DFT results

r2SCAN gives a (11-21)-oriented TbPd2Cu3 surface in P6/mmm an electron work function of 4.1 eV.
r2SCAN predicts that a (013)-oriented Sc3Ni4Ge4 surface in Immm (spin-restricted) has an electron work function of 3.2 eV.
r2SCAN gives a (210)-oriented TbOsB2 surface in Pnma an electron work function of 3.9 eV.
r2SCAN gives the (31-1) surface of Ho2W2C3 in C2/m an electron work function of 3.6 eV.
r2SCAN predicts that a (001)-oriented Ag3Sb surface in Pmmn has an electron work function of 4.5 eV.
r2SCAN predicts that the (11-20) surface of LaMn2Ni3 in P6/mmm has an electron work function of 3.7 eV.
r²SCAN+rVV10 gives a (11-22)-oriented strontium digermanide surface in P-3m1 an electron work function of 3.2 eV.
r2SCAN gives a (130)-oriented Hf4ZrN6 surface in Cmcm an electron work function of 2.3 eV.